Computed values

Compound  Space group  System  Functional  Remark  Result
Se4SnZr  No. 31  -  r²SCAN  -  density of states within about 0.4 eV of the Fermi level 0.227 states/eV per atom
CrPPd5  No. 123  -  GGA-PBEsol  -  density of states within about 0.4 eV of the Fermi level 0.702 states/eV per atom; spin polarisation near the Fermi level 72.12 %; largest spin moment on one atom 3.123 μB
AlBa2  No. 139  -  optB88-vdW  -  density of states within about 0.4 eV of the Fermi level 0.868 states/eV per atom
BiGaGe3Te6  No. 8  neutral point defect V_Te (site 5 of 6), 33-atom supercell  DFT-LDA  -  density of states within about 0.4 eV of the Fermi level 0.350 states/eV per atom
CrWN2  Pmm2  Nb substituting for W, under -1.6% of biaxial strain in the (001) plane ({10-10} on the underlying hexagonal axes), 25% Nb  GGA-PBEsol  -  density of states within about 0.4 eV of the Fermi level 0.568 states/eV per atom
Al2RhZr6  No. 189  -  mBEEF  -  density of states within about 0.4 eV of the Fermi level 0.989 states/eV per atom
CGe5Si2  No. 6  point defect P_Ge (site 3 of 5), site fraction 1/20  HISS  -  density of states within about 0.4 eV of the Fermi level 0.053 states/eV per atom
BN3Zn3  No. 123  -  HSE  -  density of states within about 0.4 eV of the Fermi level 0.023 states/eV per atom
Al6CuNiPt2  No. 156  neutral point defect V_Al (next to 3 Cu and 3 Pt), 30-atom supercell  r2SCAN+SOC  -  density of states within about 0.4 eV of the Fermi level 0.230 states/eV per atom
IrLi8O6  No. 148  point defect Pb_Li (4-fold site), dopant: Pb, 12.5%  r²SCAN  -  density of states within about 0.4 eV of the Fermi level 0.001 states/eV per atom; net spin moment of the cell 0.000 μB; largest spin moment on one atom 0.000 μB
gupeiite (triiron silicide)  -  point defect In_Si, dopant: In, 25%  WC  -  density of states within about 0.4 eV of the Fermi level 0.933 states/eV per atom; spin polarisation near the Fermi level -0.28 %; net spin moment of the cell 20.52 μB; largest spin moment on one atom 2.548 μB
AuPd3Sb6Sn2  No. 148  point defect Cd_Pd, site fraction 1/6  r2SCAN+rVV10+SOC  -  density of states within about 0.4 eV of the Fermi level 0.436 states/eV per atom
Sc5S7  C2/m  neutral S vacancy (site 4 of 4), 36-atom cell  r2SCAN+D3(BJ)  -  density of states within about 0.4 eV of the Fermi level 0.302 states/eV per atom
Ge3Hf5  No. 193  point defect Ni_Ge, site fraction 1/12  r²SCAN  -  density of states within about 0.4 eV of the Fermi level 0.509 states/eV per atom
La5Pb3Sb  No. 193  neutral point defect V_Pb, 36-atom supercell  r²SCAN  -  density of states within about 0.4 eV of the Fermi level 0.786 states/eV per atom
Al4HfNi2Zn  No. 139  neutral point defect Ni_Zn, 32-atom supercell  HSEsol  -  density of states within about 0.4 eV of the Fermi level 0.307 states/eV per atom
AlIn2N2P  No. 6  point defect Se_P (next to 4 In), site fraction 1/4  r²SCAN  -  density of states within about 0.4 eV of the Fermi level 0.138 states/eV per atom
Pt2RuTa  No. 123  point defect W_Ta, site fraction 1/8  r²SCAN  -  density of states within about 0.4 eV of the Fermi level 0.514 states/eV per atom
Fe3Ni  No. 223  point defect Pt_Ni, dopant: Pt, 25%  SOGGA  -  density of states within about 0.4 eV of the Fermi level 1.009 states/eV per atom; spin polarisation near the Fermi level -39.28 %; net spin moment of the cell 33.03 μB; largest spin moment on one atom 2.526 μB
manganese pyroantimonate  No. 227  point defect N_O (4-fold site), site fraction 1/28  GGA-PBEsol  not the ground state; doubtful: the moment doesn't fit the electron count, so bands are partly filled on this k-mesh  density of states within about 0.4 eV of the Fermi level 0.146 states/eV per atom; spin polarisation near the Fermi level 85.38 %; net spin moment of the cell 38.64 μB; largest spin moment on one atom 4.375 μB
Ga4La2ScZn3  No. 21  point defect Au_Zn (4-fold site), site fraction 1/9  r²SCAN  -  density of states within about 0.4 eV of the Fermi level 0.396 states/eV per atom
Al4Ge2La2Ni  No. 139  -  optB88-vdW  -  density of states within about 0.4 eV of the Fermi level 0.472 states/eV per atom
NbPt12Zn3  No. 123  neutral point defect Pt_Zn (site 2 of 2), 32-atom supercell  GGA-PBEsol  -  density of states within about 0.4 eV of the Fermi level 0.757 states/eV per atom
Co3Ni2Ru2  No. 8  neutral point defect Co_Ni (next to 6 Co, 2 Ni and 4 Ru), 28-atom supercell  GGA-PBEsol  -  density of states within about 0.4 eV of the Fermi level 1.440 states/eV per atom; spin polarisation near the Fermi level -12.99 %; net spin moment of the cell 15.65 μB; largest spin moment on one atom 1.264 μB
AlCdPd6  No. 123  -  LAK  -  density of states within about 0.4 eV of the Fermi level 0.708 states/eV per atom
L1₂-ordered AgPt3  -  -  HSEsol  -  density of states within about 0.4 eV of the Fermi level 0.585 states/eV per atom
Ni5Pd  No. 189  point defect Al_Ni (next to 9 Ni and 3 Pd), site fraction 1/30  GGA-PBEsol  -  density of states within about 0.4 eV of the Fermi level 1.537 states/eV per atom; spin polarisation near the Fermi level -66.84 %; net spin moment of the cell 19.97 μB; largest spin moment on one atom 0.723 μB
Pt2Al3  P-3m1  Mg substituting for Pt, 1 in 18  AM05  -  density of states within about 0.4 eV of the Fermi level 0.188 states/eV per atom
GaHf3Sb2Zr3  No. 189  -  LDA (VWN)  -  density of states within about 0.4 eV of the Fermi level 0.430 states/eV per atom
AgB4Ni7  No. 74  middle pair  HSE  -  density of states within about 0.4 eV of the Fermi level 0.359 states/eV per atom
RhRu3  No. 187  point defect Co_Rh (site 2 of 2), dopant: Co, 11.1%  HISS  -  density of states within about 0.4 eV of the Fermi level 0.593 states/eV per atom; spin polarisation near the Fermi level 1.13 %; largest spin moment on one atom 2.463 μB
MnFe5Pd2  Pmmm  neutral Pd vacancy, 32-atom cell  GGA-PBEsol  -  density of states within about 0.4 eV of the Fermi level 0.986 states/eV per atom; spin polarisation near the Fermi level -33.88 %; net spin moment of the cell 70.13 μB; largest spin moment on one atom 3.398 μB